First-principles data

Compound; System; Functional; Remark; Result
reaction Mo(acac)* + O* → Mo(CH3C(O)CHC(CH2)O)* + OH* on Mo(111); acac: acetylacetonate; r2SCAN+rVV10//rev-vdW-DF2; this method puts whole depositions too far uphill; reaction energy (each species adsorbed separately) -0.07 eV
clean Ru(0001) surface; "reaction Hf(NMe2)4 → C8H23HfN4* + H* (by C-H scission; Hf(NMe2)4 = tetrakis(dimethylamido)hafnium) at a full inhibitor layer of isopropanol (bound by iPrOH → C3H7O* + ½ H2; 3.8 per nm²), less one molecule per cell,, surface cell area 1.57 nm²"; r2SCAN+rVV10; "not checked against measurements; no path to this product was searched; the inhibitors move aside, over an unknown barrier"; reaction energy (from the separated reactants to the adsorbed products) -1.78 eV
reaction H2* + I* → HI* + H* on Al-terminated γ-TiAl(110); -; rev-vdW-DF2; not checked against measurements; reaction energy (each species adsorbed separately) 0.65 eV
Si3H8* → SiH3SiH2* + SiH3* on the Si-terminated TiSi(210) surface (b < c < a); -; RPBE//rev-vdW-DF2; "not checked against measurements; an adsorbate has partly split"; reaction energy (each species adsorbed separately) -0.51 eV
reaction Ti(CH2)* → Ti* + CH2* on Si-terminated C49-TiSi2(021) (axes a < c < b); -; rev-vdW-DF2; this method puts whole depositions too far uphill; reaction energy (each species adsorbed separately) -0.02 eV
splitting of adsorbed Al(N(CH3)2)3F into surface-bound Al(N(CH3)2)3 and one fluorine adatom on the aluminum-terminated (110) face of Al3Ti; -; rev-vdW-DF2; this method puts whole depositions too far uphill; reaction energy (each species adsorbed separately) 0.02 eV
CF3(a) → CF2(a) + F(a) on the Ir(211) facet; -; rev-vdW-DF2; not checked against measurements; reaction energy (each species adsorbed separately) -0.78 eV
OH-terminated amorphous HfO2 (6.7 OH nm⁻²); "reaction [C5H7O2]* + Hf(NMe2)4 → NMe2* + [C5H7O2]Hf(NMe2)3* (Hf(NMe2)4 = tetrakis(dimethylamido)hafnium) at a full inhibitor layer of acetylacetone (enol) (bound by Hacac + OH* → C5H7O2* + H2O; 3.3 per nm²), less one molecule per cell,, surface cell area 1.19 nm²"; ωB97M-V//r2SCAN+rVV10; "not checked against measurements; one patch of a glass that a learned potential made; other bonds change too"; reaction energy (from the separated reactants to the adsorbed products) -0.20 eV
clean (100) surface of TiN; "reaction [C4H7O]* + RuCp2 → C5H5* + [C4H7O]Ru(C5H5)* (RuCp2 = bis(cyclopentadienyl)ruthenium) at a full inhibitor layer of butanal (bound by butanal → C4H7O* + ½ H2; 5.6 per nm²), less one molecule per cell,, surface cell area 1.78 nm²"; optB88-vdW//r2SCAN+rVV10; not checked against measurements; reaction energy (from the separated reactants to the adsorbed products) 1.40 eV
surface reaction CH2C_ads → CH2_ads + C_ads at the Si-terminated (111) surface of CoSi2; -; r2SCAN+rVV10//rev-vdW-DF2; "not checked against measurements; the surface itself rearranges"; reaction energy (each species adsorbed separately) 0.73 eV
amorphous Si3N4; reaction Si-N + H2S → Si-SH + H-N of one molecule with one Si-N bond, lowest found in a search over such bonds; rev-vdW-DF2 on r2SCAN+rVV10 geometries; "the same calculation in r2SCAN+rVV10 missed its lab check on reaction energies; a learned potential made the glass; the attacked bond doesn't fully break"; reaction energy (from the free gas and the empty glass, negative if favourable) 0.38 eV
the reaction RhCl* + H* → Rh* + HCl* on Rh(111); -; r2SCAN+rVV10//rev-vdW-DF2; "this method puts whole depositions too far uphill; the slab's lower magnetic state isn't used"; reaction energy (each species adsorbed separately) 1.70 eV
reaction of adsorbed Al(CH3CH(CH2)CH3)3 with adsorbed IrF6 to give adsorbed Al(CH3CH(CH2)CH3)3F and IrF5 on the Al/Ir-terminated (110) surface of IrAl; -; rev-vdW-DF2; "this method puts whole depositions too far uphill; the surface itself rearranges; a bond is so stretched that an adsorbate may be little more than its pieces"; reaction energy (each species adsorbed separately) -2.79 eV
SiHI3* → SiHI2* + I* on the Si-terminated (10-11) surface of hexagonal MoSi2; -; optB88-vdW//rev-vdW-DF2; "not checked against measurements; the surface itself rearranges; an adsorbate has partly split"; reaction energy (each species adsorbed separately) -1.36 eV
BPSG with an atomic ratio B:P:Si = 3:2:14 (modeled as Si28B6P4O75); reaction B-O + HF → B-F + H-O of one molecule with one B-O bond, local environment of one typical 1.35 Å bond: 3 O around the attacked B, 1 B and 1 Si around the departing O, with a 142° bond angle at the latter; PBE0-D3(BJ) on r2SCAN+rVV10 geometries; "the same calculation in r2SCAN+rVV10 missed its lab check on reaction energies; the glass is a bond-switching model"; reaction energy (from the free gas and the empty glass, negative if favourable) -0.25 eV
amorphous SiO2 with a surface OH concentration of 4.1 per nm²; "reaction O-H* + (O)2WCl3* → (O)3WCl2* + HCl (later ligand exchange; following O-H* + WCl5 → O-WCl4* + HCl and then O-H* + O-WCl4* → (O)2WCl3* + HCl; the grafted W is bonded to two O of the surface), 1.45 nm² supercell"; RPBE//r2SCAN+rVV10; "not checked against measurements; one patch of a glass that a learned potential made"; reaction energy (to the separated products, at the best site found) 0.76 eV
the reaction SiF3N(CH3)2* → SiF2N(CH3)2* + F* on Ni/Si-terminated NiSi(111); -; rev-vdW-DF2; not checked against measurements; reaction energy (each species adsorbed separately) -1.30 eV
the reaction SiH2I* → SiHI* + H* on Si-terminated NiSi2(111); -; RPBE//rev-vdW-DF2; not checked against measurements; reaction energy (each species adsorbed separately) 0.12 eV
clean W(110) surface; "reaction [C2H3O2]* + Mo(CO)6 → [C2H3O2]Mo(CO)5* + CO at a full inhibitor layer of acetic acid (bound by AcOH → C2H3O2* + ½ H2; 7.4 per nm²), less one molecule per cell,, surface cell area 1.48 nm²"; r2SCAN+rVV10; not checked against measurements; "reaction energy (from the separated reactants to the adsorbed products) 0.76 eV; reaction energy (from the separated reactants to the separated products) 0.91 eV"
ZrO2 (amorphous); reaction Zr-O + H2O → Zr-OH + H-O of one molecule with one Zr-O bond, scission of one 1.96 Å bond chosen for its low-energy product, with 6 O around the attacked zirconium and 2 Zr subtending 146° at the leaving oxygen; r2SCAN+rVV10; "this method missed its lab check on reaction energies; a learned potential made the glass; other bonds change too; the search is unsure in glasses with a metal; the attacked bond doesn't fully break"; reaction energy (from the free gas and the empty glass, negative if favourable) -1.26 eV
Si(100)(2×1)-H, one H atop each dimer atom; etch step (*Si)2(*SiH)SiF + F2(g) → (*Si)(*SiH)SiF2 + *SiF (F2 breaking the Si-Si back bond), 1.18 nm² supercell; HSE06-D3(BJ)//r2SCAN+rVV10; not checked against measurements; reaction energy (from the separated reactants to the product) -6.99 eV
*Al(C2H5)Br2 → *Al(C2H5)Br + *Br on Al3Ta(110) (Al-terminated); -; r2SCAN+rVV10//rev-vdW-DF2; this method puts whole depositions too far uphill; reaction energy (each species adsorbed separately) 0.44 eV
Cu(100) with 3.9 I per nm² on its terrace; etch step *CuI + *I → CuI2(g) (the Cu is an adatom, and takes I from the terrace), 1.01 nm² cell; RPBE//r2SCAN+rVV10; not checked against measurements; "reaction energy (to the adsorbed products, before desorption) -0.04 eV; reaction energy (to the adsorbed product in its lowest form found) -0.39 eV"
reaction ScCp2* → Sc(Cp)* + (Cp)* on Al/Sc-terminated Al3Sc(111); -; r2SCAN+rVV10//rev-vdW-DF2; this method puts whole depositions too far uphill; reaction energy (each species adsorbed separately) -0.07 eV